Computed values

gaseous Ru(allyl)I(CO) (name: (allyl)(carbonyl)iodoruthenium) was studied in binary-encounter-Bethe (BEB) theory on G0W0 levels//ωB97X-D3(BJ) (remark: not checked against measurements), where its total ionisation cross section σ_ion for 70 eV electrons equals 22.6 Å², its total ionisation cross section σ_ion for 100 eV electrons equals 21.7 Å², its total ionisation cross section σ_ion for 200 eV electrons equals 17.1 Å², its total ionisation cross section σ_ion for 500 eV electrons equals 10.0 Å² and its total ionisation cross section σ_ion for 1000 eV electrons equals 6.06 Å².
Within rev-vdW-DF2, SiH3 adsorbed on Si-terminated TaSi2(10-12) precovered with 7.9 CH3 per nm² (1.53 nm² cell) (remark: the surface itself rearranges; the layer has a lower arrangement that the search missed) is found to have a shortest Si–Ta bond length between adsorbate and surface of 2.63 Å, a shortest Si-Si bond length at the adsorbate/surface interface of 2.64 Å, a shortest H–Ta bond length between adsorbate and surface of 1.91 Å and a longest Si-H bond length in the adsorbate of 1.67 Å.
Within r2SCAN+rVV10, the reaction Sr-O + NH3 → Sr-NH2 + H-O of one molecule with one Sr-O bond in SrTiO3 (amorphous) (at one 2.79 Å bond picked as typical, with the attacked Sr bonded to 8 O, and the leaving O to 3 Ti and 2 Sr at angles of 75°, 83°, 88° and 161° to the bond, in the product) (remark: a learned potential made the glass; other bonds change too; the attacked bond doesn't fully break) is found to have a net charge on the attacked Sr by Bader partitioning of 1.61 e, an atoms-in-molecules (AIM) net charge of the leaving oxygen of -1.36 e, a Bader charge on the N atom of the molecule of -1.48 e and a partial charge (Bader) on the transferred H of 0.61 e.
The band of the C-C stretch of CH2 bonded to C and O (mixed with the rock of CH2 bonded to C and O; one mode per cell) at the reacting site after the step O-HfCl3* + glycol → O-HfCl2(OCH2CH2OH)* + HCl (earlier: HfCl4 binds at O-H and loses Cl as HCl) on α-cristobalite SiO2(101) with 4.9 single silanols per nm² (1.6 nm² cell) was studied in rev-vdW-DF2 (remark: such values missed their lab check in r2SCAN+rVV10; the product may have lower forms), where its harmonic frequency ω equals 891 1/cm.
Ga on Si's site next to vanadium (V, which isn't a vacancy) on Si's site in 4H-SiC in P63mc (4H polytype, charge 0, on the Si site with 4 C at 1.89 to 1.90 Å and the Si site with 4 C at 1.88 to 1.89 Å, atom: V with 4 C at 1.87 to 1.94 Å, part of the defect) was studied in r2SCAN ΔSCF (remark: such values missed their lab check, which had only other elements), where its V 2p CLS vs. substitutional vanadium (V) on the Si site in charge state +1 equals -0.53 eV, its initial-state part of the V 2p shift relative to vanadium (V, which isn't a vacancy) on Si's site at charge +1 equals -0.50 eV and its final-state relaxation contribution to the V 2p CLS, referenced to V (vanadium, not a vacancy) on a Si site in charge state +1 equals -0.03 eV.
Within r2SCAN on HSE06 geometries, osmium at the zirconium position (OsZr) in monoclinic zirconia in #14 (charge +2, spin 1, about C1 symmetry, nucleus: O with 1 Os at 2.01 Å and 3 Zr at 2.21 to 2.35 Å, 2.01 Å from the atom with the most spin) is found to have a CQ(¹⁷O) of -5.67 MHz and a site spin magnetisation (Voronoi-cell integration) of 0.078 electrons.
Within PBEsol + Landauer transport, Mg substitutionals on Ti sites at the (131) TB in C54 TiSi2 (2.74 solute atoms per nm², with a the shortest axis and c the longest) (remark: the same calculation in r2SCAN missed its lab check on pure metals' clean boundaries; may not be converged) is found to have a RA_doped − RA_clean of 0.22 fΩ m², a RA product of 2.14 fΩ m², an electron reflection coefficient R (mean) of 57.1 % and a Landauer conductance divided by cross-sectional area of 0.2669 ×10¹⁵ S/m².
F occupying the oxygen site in a-InGaZnO4 (original O-site coordination: Ga, Zn and In at 1.89, 2.02 and 2.18 Å, respectively) was studied in HSE06 (relaxed in HSE06) (remark: a learned potential made the glass; not checked against measurements; one site in one model), where its Fermi level, counted upwards from the conduction band minimum, at which the ion takes two electrons and parts into a neutral O vacancy and a distant ion (charge +1) equals 0.77 eV.
Within HISS + transition-state theory with a kT/h prefactor, a Si dangling bond (backed by three O) near the interface of SiO2 on Si(110) (4.3 Å into the amorphous SiO2 from interface 2, total charge 0, reaction: Si-H + HCl → Si-Cl + H2) (remark: one path at one site in one model; the reactants have a lower arrangement; not checked against measurements) is found to have a log10 kf (kf in s⁻¹, ZPE-corrected) at 125 °C of -1.3 and a log10 kf (kf in s⁻¹, ZPE-corrected) at 400 °C of 4.7.
a Ge vacancy near the interface of SiO2 on Si0.75Ge0.25(110) strained to Si (2.9 Å into the Si0.75Ge0.25 from interface 1, at a site bonded to 1 Ge + 3 Si, Fermi level at the VBM of Si0.75Ge0.25, against Ge) was studied in HISS (remark: one site in one model; the defect moves or rebonds away from this site; not converged with the cell's size; not checked against measurements), where its E_f (q = +2) equals 4.14 eV and its E_f (q = -3) equals 7.50 eV.
Within r2SCAN+rVV10, a free-standing (010) film of 4 cation layers cut from polar orthorhombic (Pca21) Hf0.5Zr0.5O2 (polar axis c, Hf and Zr in alternate planes, with 2 H2O taken up on each face per 27 Å² cell) (remark: not checked against measurements) is found to have an E_form from bulk monoclinic P21/c and free molecular H2O at 0 K of -17.8 meV per cation.
Within r2SCAN ΔSCF on r2SCAN+rVV10 geometries, an N atom (in C6H18N3Ta; bonded to 2 C and Ta; N-C 1.44 Å, N-Ta 2.08 Å; one of 2 alike) of the adsorbed product of the step O-H* + O-Ta(NMe2)4* → (O)2Ta(NMe2)3* + HNMe2 (earlier: Ta(NMe2)5 binds at O-H and loses NMe2 as HNMe2) on hydroxylated h-La2O3(0001) with 10.0 OH nm⁻² (adsorbed at a surface density of 0.83 × 10¹⁴ per cm²) (remark: not checked against measurements; one of several forms of this termination; the surface is metastable, as it has a lower form; the product may have lower forms) is found to have a ΔBE_initial(N 1s) vs. N bonded to 2 C and Ta in gas-phase Ta(NMe2)5, 5-atom mean of -1.38 eV.
interstitial O near the a-HfO2/a-In2O3 interface (2.4 Å into the amorphous HfO2 from interface 1, bonded to 1 Hf + 2 O at charge +2, bonded to 2 Hf + 2 In at charge -2, Fermi level at the VBM of amorphous In2O3, against O2 molecules) was studied in HISS (remark: one site in one model; its depth differs with its charge; not checked against measurements), where its E_f (q = +2) equals -1.71 eV.
Within HSE06, a scandium–vacancy defect pair (ScHf–VO) in monoclinic hafnium oxide (most stable geometry for each charge state) (remark: the supercell may bias an open shell's anisotropy; not checked against measurements) is found to have a rate of change of formation energy with (001) in-plane biaxial tensile strain at charge 0 of 23 meV/% and a strain derivative of the defect formation energy under uniaxial tension along [100], charge state 0 of -2 meV/%.
interstitial Ir in amorphous La2Hf2O7 (charge state -1, EF at midgap, averaged over the lowest-energy site of each cell) was studied in r2SCAN+rVV10 on r2SCAN geometries (remark: not checked against measurements; a learned potential made the glass), where its solution energy with bulk iridium as the reference state equals 3.16 eV and its solution energy relative to a free Ir atom equals -4.42 eV.
Within r2SCAN+rVV10 on r2SCAN geometries, an extra Ir atom in amorphous silicon oxycarbide with 9% C and no H (charge +1, mean over cells) (remark: not checked against measurements; the glass is a bond-switching model) is found to have a barrier for 10 Å migration out of its deepest site of 3.99 eV.
The (001) face of BaTiO3 (barium titanate) in #99 (tetragonal perovskite structure, 16.5 Å slab, with a stepped cut in a cell of 7.94 × 7.94 Å, on one of the slab's two faces, for the O atom 1.52 Å below the outermost atom) was studied in r²SCAN (remark: in r2SCAN the structure is unstable, or nearly so, even before it's strained; may depend on the slab's thickness), where its Bader charge equals -1.32 e and its nearest O–Ti separation equals 1.926 Å.
a regular Al-O bond near the interface of SiO2 on the polar faces of Al0.25Ga0.75N (0.1 Å into the amorphous SiO2 from interface 1, the metal face, (0001), of Al0.25Ga0.75N against SiO2, total charge 0, reaction: Al-O + H2O → Al-OH + H-O) was studied in r2SCAN + transition-state theory with a kT/h prefactor (remark: one path at one site in one model; may include a change elsewhere in the stack; not checked against measurements), where its log10 kf (kf in s⁻¹, ZPE-corrected) at 125 °C equals -17.0 and its log10 kf (kf in s⁻¹, ZPE-corrected) at 400 °C equals -4.6.
Within rev-vdW-DF2, *N2O → *NO + *N on CH3*-precovered Ru(0001), 5.9 CH3* nm⁻² (A = 1.02 nm²) (remark: this method missed its lab check on clean surfaces' barriers) is found to have a barrier height from the adsorbed reactant to the transition state of 0.22 eV, an ETS − E(separately adsorbed products) of 2.28 eV, an apparent activation energy relative to the gas-phase reactant of -0.91 eV and a difference in gas-referenced transition-state energy between the covered and clean surfaces (covered − clean) of 0.27 eV.
An oxygen–silicon defect pair (ON–SiB) in h-boron nitride in #194 (defect charge 0, lattice constants taken from experiment) was studied in r²SCAN (remark: such values missed their lab check, which had only other elements), where its B 1s ΔBE (initial state, defective minus perfect crystal, 2-atom average at 1.9 Å from the defect center) equals 1.33 eV, its B 1s ΔBE (initial state, defective minus perfect crystal, 2-atom average at 2.7 Å from the defect center) equals -0.02 eV, its B 1s ΔBE (initial state, defective minus perfect crystal, 2-atom average at 3.3 Å from the defect center) equals -0.17 eV, its boron 1s initial-state core-level shift (CLS) in binding energy with respect to the pristine crystal, for the one atom with the lower value among 2 inequivalent types 3.6 Å from the center of the defect equals 0.03 eV and its initial-state chemical shift of the boron 1s binding energy, referenced to the perfect lattice, for the atom with the higher value of 2 distinct kinds lying 3.6 Å from the centre of the defect equals 0.40 eV.
SiH4 on the Si-terminated (111) surface of NiSi2 precovered with 7.8 Cl/nm² (A = 1.15 nm²) was studied in rev-vdW-DF2 (remark: this method missed its lab check on clean surfaces), where its adsorption energy E_ads (negative = bound) equals -0.14 eV and its adsorption energy relative to that on the clean surface (positive = destabilized) equals 0.06 eV.
Ti(NMe2)4 adsorbed on Ge(100)-(2×1), with one OH and one H on each dimer, and every OH on the same side of the row (coverage 0.78 per nm², reacted: split into TiC6H19N3O (with OH from the surface, unbound) and C2H6N (on Ge), 1 Ti-N bond opened) was studied in HSE06-D3//r2SCAN+rVV10 (remark: not checked against measurements; other products may be lower), where its reactive adsorption energy from the gas (negative if exothermic) equals -1.43 eV.
Within ωB97M-V/SMD//B3LYP-D4 with no outer waters, the aqueous species Ce(C2H4NO2)(H2O)6²⁺ (dodecahedral, doublet, ligand bound by 1 O on N and 1 carbonyl O, protonated at amide N; ligand, in any protonation state: acetohydroxamate) is found to have a Wiberg bond order from Ce to the ligand's O on N of 0.55, a Wiberg bond order between Ce and the ligand's carbonyl O of 0.43, a lowest Ce–OH2 Wiberg bond index of 0.27 and a maximum Ce–OH₂ Wiberg bond index of 0.30.
Within RPBE on r2SCAN geometries, chromium diffusion via vacancies in Ru2Al3 in #139 (substitutional on the Ru site, paired with V_Ru) (remark: not checked against measurements; an upper bound; activation energies built on it missed their lab check) is found to have a migration energy in the (001) plane of 2.86 eV, an upper bound on the migration barrier for three-dimensional diffusion of 6.14 eV and a maximum saddle-point energy of the dopant-moving jumps, with the lowest dopant–vacancy pair as zero of 2.59 eV.
Within RPBE//r2SCAN+rVV10, rearranged fluorinated wurtzite ZnO(10-10) with surface F, after HF adsorption to a coverage of 4.5 nm⁻² (cell area 1.34 nm²) (remark: a rebuilt layer, which a real surface needn't reach) is found to have a vacuum level shift relative to the unmodified surface, referenced to the electrostatic potential deep in the slab of -0.39 eV.
Within r2SCAN + T-matrix and Boltzmann transport, a substitutional rhodium dopant (RhSi) in Si (silicon) (defect charge -1, concentration 1e20 cm⁻³, carrier-phonon scattering not included) (remark: this method missed its lab check on dopants that give free carriers; rough, as its electronic state depends on the k-points; its structure depends on the supercell's size) is found to have an average inverse relaxation time for phonon-defect scattering at 1 THz of 3.0 ns⁻¹, an average inverse relaxation time for phonon-defect scattering at 1.5 THz of 39 ns⁻¹, an average inverse relaxation time for phonon-defect scattering at 2 THz of 600 ns⁻¹, an average inverse relaxation time for phonon-defect scattering at 3 THz of 290 ns⁻¹, an average inverse relaxation time for phonon-defect scattering at 4 THz of 160 ns⁻¹ and an average inverse relaxation time for phonon-defect scattering at 6 THz of 120 ns⁻¹.
The recoil ejection of MoCl from the surface of initially bare Mo(100), then modified (added Cl: 5.1 per nm²) (kick along the outward normal to the group MoCl as a whole with ligands that it shared with its neighbours, which has 9 Mo-Mo and 1 Cl-Mo bonds to the surface and whose Mo lies 2.12 Å below the highest atom, 0.79 nm² cell at 0 K, one trajectory after a recoil of 8.187 eV) was studied in r2SCAN molecular dynamics, where its maximum displacement magnitude among slab atoms when the MoCl has just cleared the surface equals 0.27 Å.
A boron–boron defect pair (BMg–BMg) in MgO (magnesium oxide) (q = +1, S = 1/2, approximately C2 symmetry) was studied in PBEsol on HSE06 geometries (remark: this charge is never the stable one), where its N↑ − N↓ summed over all B atoms equals 0.55 electrons, its N↑ − N↓ summed over all Mg atoms equals 0.04 electrons and its N↑ − N↓ summed over all O atoms equals 0.41 electrons.
Within PBEsol, tantalum at the coincidence-lattice interface of iridium (111) with the oxygen-terminated (0001) face of α-quartz SiO2 (interfacial solute density of one atom per 0.83 nm², 13:4 surface cells in coincidence at 13.9°, SiO2 side strained by -0.4% and -0.4%) (remark: the same calculation in r2SCAN missed its lab check; an idealized interface, with no sites tried inside the SiO2; the partner has distorted; may depend strongly on the coverage; the fracture surfaces are metastable; the bare oxygen-rich face may have a lower form) is found to have a Rice-Wang change in work of separation per solute atom, solute on the Ir fracture surface (negative if embrittling) of 1.48 eV.
the gas-phase ligand-exchange reaction CoCl2 + AlH(CH3)2 → CoHCl + Al(CH3)2Cl was studied in collision-limit rate theory on r2SCAN-D4//ωB97X-D3(BJ) (remark: not checked against measurements; no saddle was found, and the real rate may be far lower; one step's saddle wasn't found in DFT; the pair may be trapped as a complex), where its upper bound on log10(k∞/cm³ molecule⁻¹ s⁻¹) at 100 °C equals -9.5, its upper bound on log10(k∞/cm³ molecule⁻¹ s⁻¹) at 200 °C equals -9.4, its upper bound on log10(k∞/cm³ molecule⁻¹ s⁻¹) at 300 °C equals -9.4 and its upper bound on log10(k∞/cm³ molecule⁻¹ s⁻¹) at 400 °C equals -9.4.
Yttrium diffusion via vacancies in V2AlC (vanadium aluminum carbide) in #194 (substitutional on the Al site, paired with V_Al) was studied in RPBE on r2SCAN geometries (remark: the same calculation in r2SCAN missed its lab check; an upper bound; diffusion in real samples may be far faster), where its Ea for diffusion, equilibrium cv, vs. bulk Al equals 3.14 eV.
Within HSE06 on r2SCAN geometries, an O atom (bonded to 1 Ga and 3 Zn; 2.77 Å from the defect) at an O vacancy (charge 0; the missing O was bonded to 2 Ga and 1 Zn; nearest metals Ga at 1.5 Å, Ga at 1.5 Å, Zn at 2.1 Å, Zn at 3.0 Å and Zn at 3.4 Å) in amorphous ternary oxide containing gallium and zinc in a mole ratio of 1 to 5 (remark: such values missed their lab check; a learned potential made the glass) is found to have a ¹⁷O quadrupole coupling constant (C_Q) of 4.77 MHz.